Computed values

## PdF5 in #15, neutral vacant palladium site, 36-site supercell, μ_Pd at the Pd-rich limit
rVV10 results
formation energy: 6.44 eV

## Ba4FeBi3O12 in Im-3m, neutral O vacancy (next to 2 Bi), 40-atom cell
optPBE-vdW results
electronic density of states near the Fermi level (within about 0.4 eV): 0.135 states/eV per atom
largest on-site spin moment: 3.457 μB

## GaB2As2Sb in #44
PBEsol results
remark: without LO-TO splitting
highest Γ-point phonon frequency: 637 cm-1

## PuCo2Si2 in #69, neutral vacant silicon site, vs. pure elements, 30 atoms/cell
rVV10 results
remark: doubtful: it includes the strain energy of another functional's geometry
formation energy: 3.37 eV

## Ca2SiS4 in #70, (001) face, 11.2 Å thick film
PBEsol results
ionization potential (IP): 6.06 eV

## Ag4Zn in #12
vdW-DF3-opt2 results
remark: doubtful: it includes the strain energy of another functional's geometry
E_form: -0.02 eV per atom

## AgCuAsO4 in I-4, neutral Li interstitial, 28-atom cell, from the pure elements
r²SCAN results
formation energy: -2.79 eV

## Ag2Zn2TeO6 in #12, (010) face, 4.6 Å thick film
PBEsol results
E_vac − E_CBM: 4.31 eV

## Ni2Sn in #194, (11-20) face, 8.5 Å thick film
SOGGA results
remark: doubtful: it includes the strain energy of another functional's geometry
surface energy γ: 1.56 J/m^2

## LaO2 in #2, (100) face, 8.8 Å thick film
vdW-DF2 results
remark: doubtful: it includes the strain energy of another functional's geometry
surface energy γ: 0.88 J/m^2

## La2TaIr3Si4 in #115
optB86b-vdW results
electronic density of states near the Fermi level (within about 0.4 eV): 0.589 states/eV per atom

## ordered Mg0.5Zn0.5S in #156, (11-20) face, 5.8 Å thick film
GW (G₀W₀@r2SCAN) results
computed band-gap energy: 5.47 eV

## Cs2SnCl2I2 in #139, neutral vacant chlorine site, vs. pure elements, 35 atoms/cell
PBEsol results
formation energy: 3.09 eV

## Co3Ga2SnGe in #15
r²SCAN results
density: 8.611 g/cm^3
mean NN distance: 2.425 Å
a-axis length: 5.839 Å
unit cell dimension b: 11.55 Å
lattice parameter c: 5.809 Å
β (conventional cell): 91.26 deg

## BaTaO3 in #221
PBEsol results
K_0: 197 GPa

## BaAg2VS4 in #23
SevenNet-l3i5 (machine-learned potential) results
E_form: -0.89 eV per atom